Calculated properties

According to PBEsol on HSE06 geometries, a defect pair of the hydrogen interstitial and aluminum-site zinc in sapphire (alumina) (charge +1, spin 1/2, about C1 symmetry, nucleus: O with 3 Al at 1.89 to 1.98 Å, with the most spin) has a ¹⁷O isotropic hyperfine coupling constant of -23.9 MHz, an A_dip(¹⁷O) (A∥ = A_iso + 2A_dip) of -77.1 MHz, a ¹⁷O quadrupolar coupling constant C_Q of -7.13 MHz and a net spin within the atom's Voronoi cell of 0.496 electrons.
At the hybrid DFT (HSE06) level, a defect pair of hafnium-site scandium and hafnium-site magnesium in m-hafnium oxide (charge 0, spin 1/2, about C1 symmetry, nucleus: O with 2 Hf at 2.01 to 2.09 Å and 1 Sc at 2.10 Å, 2.56 Å from the atom with the most spin) shows a ¹⁷O isotropic hyperfine coupling constant of -10.9 MHz, an A_dip(¹⁷O) (A∥ = A_iso + 2A_dip) of -8.67 MHz, a ¹⁷O quadrupolar coupling constant C_Q of 0.65 MHz, a nuclear quadrupole coupling asymmetry η of 0.83, a net spin within the atom's Voronoi cell of 0.049 electrons and an atomic s spin population ρ_s (PAW sphere) of 0.002 electrons.
At the DD-PBE0 on HSE06 geometries level, a defect pair of the hydrogen interstitial and zirconium-site aluminum in monoclinic zirconia (P2_1/c, No. 14) (charge -1, spin 1/2, about C1 symmetry, nucleus: O with 4 Zr at 2.16 to 2.28 Å, 2.18 Å from the atom with the most spin) (remark: this charge is never the stable one) shows a ¹⁷O isotropic hyperfine coupling constant of 0.81 MHz, an A_dip(¹⁷O) (A∥ = A_iso + 2A_dip) of -6.11 MHz and a net spin within the atom's Voronoi cell of 0.071 electrons.
At the DD-PBE0 on HSE06 geometries level, Nb on Mg's site in MgO (Fm-3m) (charge +2, spin 1/2, about D4h symmetry, nucleus: O with 1 Nb at 2.09 Å and 5 Mg at 2.15 to 2.17 Å, 2.09 Å from the atom with the most spin, mean of 4 alike) shows a ¹⁷O isotropic hyperfine coupling constant of -2.08 MHz, an A_dip(¹⁷O) (A∥ = A_iso + 2A_dip) of -7.71 MHz, a ¹⁷O quadrupolar coupling constant C_Q of 1.29 MHz and a net spin within the atom's Voronoi cell of 0.055 electrons.
According to hybrid DFT (HSE06), a defect pair of hafnium-site magnesium and oxygen-site carbon in ordered Hf0.5Zr0.5O2 (Pc, No. 7) (polar orthorhombic phase, Hf and Zr in alternate (001) planes, charge -1, spin 1/2, on the O site with 2 Hf and 1 Zr at a mean 2.11 Å, about C1 symmetry, nucleus: O with 2 Hf at 2.06 to 2.38 Å and 2 Zr at 2.14 to 2.18 Å, 2.51 Å from the atom with the most spin) has a ¹⁷O isotropic hyperfine coupling constant of -28.3 MHz, an A_dip(¹⁷O) (A∥ = A_iso + 2A_dip) of -5.66 MHz, a ¹⁷O quadrupolar coupling constant C_Q of -1.19 MHz, a nuclear quadrupole coupling asymmetry η of 0.35, a net spin within the atom's Voronoi cell of 0.043 electrons and an atomic s spin population ρ_s (PAW sphere) of 0.003 electrons.